Calculated properties

formula	case	method	remark	Ni 2p3/2 binding energy shift relative to the substrate peak [eV]	initial-state component of the Ni 2p3/2 binding energy shift with respect to the substrate line [eV]	final-state component of the Ni 2p3/2 CLS (referenced to the substrate line) [eV]
bare NiSi(010), in the setting Pnma, whose b is the shortest axis	Ni atom (in C3NiO3; bonded to 3 C, and to Si and 2 Ni of the surface) of reacted Ni(CO)4 (split into C3NiO3 (on Ni and Si) and CO (on Ni)), coverage 0.89 per nm²	r2SCAN ΔSCF on r2SCAN+rVV10 geometries	its lab check passed, but had no case like this; the thin slab distorts; the surface is metastable, as it has a lower form; other products may be lower; less sure for a transition metal in a compound	0.45	0.28	0.17